With r2SCAN meta-GGA, we obtain for an O atom (bonded to 2 In and 2 Zn; 3.16 Å from the defect) at an O vacancy holding one H (charge +1; as H on metal; the missing O was bonded to 1 In, 1 Ga and 1 Zn; nearest metals Ga at 1.6 Å, In at 2.1 Å, Zn at 2.4 Å, Zn at 3.2 Å and Zn at 3.3 Å) in amorphous indium gallium zinc oxide with an atomic ratio of In:Ga:Zn = 1:1:2 (remark: not checked against measurements; a learned potential made the glass; without the cell's charged background, about 0.2 eV higher per unit of positive charge; with the core hole its sign may differ) an initial-state O 1s binding-energy shift (relative to its element's mean in the defect-free film) of 0.00 eV and an initial-state O 1s binding-energy shift (relative to the same atom without the defect) of 0.10 eV.

Calculations on the reaction Ga(NMe2)* + 2 F* → Ga vacancy + GaF2(NMe2)(g) at a top Ga atom (originally bonded to 5 F) on fivefold-coordinated site on GaF$_{3}$(01$\bar{1}$2) (2.01 nm² slab cell) with r2SCAN+rVV10 (remark: not checked against measurements; a state may be metastable; a structure isn't fully relaxed; its electronic state is in doubt) yield a desorption energy of the etch product of 3.51 eV.

With HSE06 hybrid DFT, we obtain for cadmium-doped ZrO$_{2}$ in the polar Pca2_1 phase, Cd on 9.38% of cation sites with compensating V_O on 4.69% of O sites (unstressed, disorder represented by a single Zr$_{29}$Cd$_{3}$O$_{61}$ quasirandom cell) (remark: not checked against measurements; the polar phase is strongly distorted) a lattice constant a of 5.245 Å, a lattice constant b of 5.082 Å and a lattice constant c of 5.136 Å.

With DFT (PBEsol), we obtain for H at the (10-13)[1-210] symmetric tilt grain boundary in hcp Ru (1.5 solute atoms per nm²) (remark: the same calculation in r2SCAN missed its lab check) a segregation energy from its most stable site in bulk Ru (negative if bound) (most stable site) of -0.26 eV.

With ωB97M-V//ωB97X-D3(BJ), we obtain for gaseous Si(CF3)Cl2 (name: dichloro(trifluoromethyl)silicon) an adiabatic electron affinity of 3.16 eV.

With B3LYP-D4/C-PCM, we obtain for the aqueous cleavage of the Si-H bond of Si(GeH3)2(OH)-H (a cluster model of SiGe) by F⁻ (3 further explicit waters, etchant at 1 mol/L, associative path) (remark: this method missed its lab check; rough, as its top isn't a saddle) a Gibbs energy rise at 25 °C (between the two points that set ωB97M-V's barrier) of 109.1 kJ/mol.

Calculations on an ordered monolayer of the sulfonic acid C8H18O3S (R-SO3H → RSO3* + ½ H2, R = octyl) on bare W(110) substrate (packing density 3.54 molecules/nm², 1 per supercell) with optB88-vdW on rev-vdW-DF2 geometries (remark: this kind of calculation missed its lab check; such changes were mostly too negative; noisy by about 0.05 eV) yield a change in work function on coating of -3.07 eV.

With r2SCAN with HSE06 band edges, we obtain for chromium substituting for zirconium (CrZr) in triclinic ordered Hf$_{0.5}$Zr$_{0.5}$O$_{2}$ (P$\bar{1}$) (alloy with ordered site occupancies) (remark: this method missed its lab check on levels) a zero phonon line (electron capture at charge 0) of 3.54 eV, a relaxation energy (electron capture at charge 0) of 1.07 eV, a mean phonon energy (electron capture at charge 0) of 72 meV, a lower bound on the Huang Rhys factor (electron capture at charge 0) of 14.8, a classical barrier to nonradiative capture (electron capture at charge 0) of 1.42 eV and an emission width at 300 K (electron capture at charge 0) of 0.70 eV.

Calculations on the Σ51 (551)[1-10] symmetric tilt grain boundary in CsCl-type NiAl with r2SCAN meta-GGA (remark: may depend on the cell's size) yield a shortest Al-Al distance of 2.48 Å, a shortest Al-Ni distance of 2.29 Å and a shortest Ni-Ni distance of 2.31 Å.

Calculations on GaMe3 adsorbed on β-Si3N4(0001) with 6.0 OH and 6.0 NH per nm² (coverage 0.67 per nm², intact) with HSE06-D3//r2SCAN+rVV10 (remark: not checked against measurements; the surface is metastable, as it has a lower form) yield an adsorption energy (negative if bound) of -0.81 eV.

With r2SCAN+rVV10, we obtain for tricarbonyl(1,3-cyclohexadiene)ruthenium adsorbed on a full inhibitor layer of acetylacetone (enol) (bound by Hacac → C5H7O2* + ½ H2; 3.4 per nm²) on clean (100) surface of TiN (in-plane cell area 1.78 nm²) (remark: its electronic state is in doubt) a shortest distance from the molecule's H to an inhibitor's H of 2.09 Å, a height of the precursor's Ru above the undisturbed layer's top heavy atom of 3.4 Å and a net Bader charge of the adsorbed molecule of -0.02 e.

With TASK, we obtain for an O vacancy near the interface of amorphous SiO$_{2}$ on monolayer MoS$_{2}$ (1.8 Å from interface 1 in a-SiO$_{2}$, coordinated by 2 Si) (remark: one site in one model; shallow levels aren't counted) a stable charge across the gap of monolayer MoS2 of 0.00 e.

With transition-state theory on rev-vdW-DF2//r2SCAN+rVV10, we obtain for the etch step (*O)3SiBr + H2O(g) → (*O)3Si(OH) + HBr(g) (H2O replacing Br) on hydroxylated α-cristobalite SiO$_{2}$(101) (4.9 OH/nm², single silanols) (A$_{cell}$ = 1.63 nm²) (remark: r2SCAN+rVV10 missed its lab check on barriers; a higher saddle may lie on the way) a log10 of the rate of crossing the barrier in s⁻¹ (from the gas at 1 Torr, per free site, 25 °C) of -6.3, a log10 of the rate of crossing the barrier in s⁻¹ (from the gas at 1 Torr, per free site, 250 °C) of -3.1, a log10 of the rate of crossing the barrier in s⁻¹ (from the gas at 1 Torr, per free site, 600 °C) of -1.3, a log10 of the rate constant of crossing the barrier in s⁻¹ (from the adsorbed state, 25 °C) of -5.0, a log10 of the rate constant of crossing the barrier in s⁻¹ (from the adsorbed state, 250 °C) of 1.9 and a log10 of the rate constant of crossing the barrier in s⁻¹ (from the adsorbed state, 600 °C) of 5.6.

Calculations on I on O's site at the I2 stacking fault on (0001) in ZnO (P63mc) (charge +1) with HSE06 on r2SCAN geometries (remark: not checked against measurements) yield a segregation energy (on the site nearest the fault plane, negative if bound, from the side of the polar fault on which the guest's energy is lower) of -0.088 eV.

With r2SCAN+rVV10, we obtain for the removal of one surface atom as H2O(g) on initially bare anatase TiO2(101), after adsorbing 2.6 HF per nm² (1.16 nm² cell) (remark: not checked against measurements; an upper bound) a removal energy (at the easiest site found, with any ligands taken from the surface) of 1.34 eV.

With RPBE + transition-state theory with r2SCAN vibrations, we obtain for orthorhombic RhSi (Pnma) (0.2 atomic percent excess silicon) (remark: the same calculation in r2SCAN missed its lab check on diffusion in compounds; a lower path may exist) a Arrhenius activation energy at 300 °C of the net-transport (not tracer) diffusivity of Rh (along b) of 2.54 eV, a log10 of the net-transport (not tracer) diffusivity of Rh in cm²/s at 100 °C (along b) of -38.7, a log10 of the net-transport (not tracer) diffusivity of Rh in cm²/s at 300 °C (along b) of -26.8 and a log10 of the net-transport (not tracer) diffusivity of Rh in cm²/s at 400 °C (along b) of -23.5.

Calculations on an In atom (bonded to 5 O and 1 H; to 6 O without the defect; 2.20 Å from the defect) at an O vacancy holding one H (charge +1; as H on metal; the missing O was bonded to 3 In and 1 Zn; nearest metals Zn at 2.0 Å, In at 2.2 Å, In at 2.2 Å, In at 2.7 Å and Zn at 3.3 Å) in a-InZnO (In:Zn = 1:1) with r2SCAN meta-GGA (remark: such values missed their lab check, which had only other elements; a learned potential made the glass) yield a quadrupole coupling C_Q of ¹¹⁵In of -178 MHz and a field-gradient asymmetry η of 0.28.

Calculations on zinc blende AlN with Yb on 4.17% of the cation sites (stress-free, one quasi-random Al46Yb2N48 cell) with DFT (PBEsol) (remark: not checked against measurements) yield a lattice constant a of 4.408 Å.

With HISS, we obtain for interstitial O atom in the vicinity of the a-HfO$_{2}$/a-In$_{3}$GaZn$_{2}$O$_{8}$ interface (1.8 Å into the amorphous In3GaZn2O8 from interface 1, bonded to 1 Hf + 1 In + 1 O at charge +2, bonded to 2 Hf + 1 Zn at charge -2) (remark: one site in one model; shallow levels aren't counted; its depth differs with its charge) a stable charge with the Fermi level at the VBM of amorphous In3GaZn2O8 of 1 e and a stable charge with the Fermi level at the CBM of amorphous In3GaZn2O8 of -2 e.

Calculations on the gas-phase dissociation HfCl3(OSiH3) → HfCl3 + SiH3O with B2GP-PLYP-D3(BJ)//ωB97X-D3(BJ) (remark: not checked against measurements) yield a bond dissociation energy at 0 K of 6.25 eV.

Calculations on an O atom (bonded to 2 Si of the surface) of reacted H2O2 (split into H2O (with no bond to the surface) and O (on Si)) on NH$_{2}$/H-terminated Si(100)-(2×1) (one of each per dimer, all NH$_{2}$ on the same side of the dimer row) (0.85 nm⁻² coverage) with HSE06 ΔSCF on r2SCAN+rVV10 geometries (remark: other products may be lower) yield a core-level O 1s binding energy (from the vacuum level of the adsorbate-free surface, calibrated to one measured line) of 535.47 eV.

With r2SCAN meta-GGA, we obtain for an O atom (bonded to 2 In and 1 Ga; 3.13 Å from the defect) at an O vacancy holding one H (charge +1; as H on metal; the missing O was bonded to 3 In and 1 Ga; nearest metals Ga at 1.8 Å, In at 2.3 Å, In at 2.4 Å, Ga at 3.2 Å and In at 3.3 Å) in a-InGaO (In:Ga = 1:1) (remark: such values missed their lab check; a learned potential made the glass) a quadrupole coupling C_Q of ¹⁷O of 5.65 MHz and a field-gradient asymmetry η of 0.50.

Calculations on TiBr4 adsorbed on bare RuAl(110) (coverage 1.00 per nm², intact) with r2SCAN+rVV10 (remark: this method missed its lab check; partly dissociated, with a bond stretched by over 18%; at best metastable, as a reacted form is lower in r2SCAN+rVV10) yield an adsorption energy (negative if bound) of -3.90 eV.

Calculations on F on As's site in zinc-blende InAs (F-43m) (with the pure elements as reservoirs) with r2SCAN+rVV10 with HSE06 band edges (remark: a lower state may be missing; not checked against measurements) yield a formation energy with Fermi level in mid gap of -1.75 eV and a most stable charge with Fermi level in mid gap of 2 e.